Calculated properties

With DFT (r2SCAN), we obtain for Pb1 Pd1 Yb1 (10-10) [P-62m] (thickness t = 13.5 Å) a vacuum work function of 3.4 eV.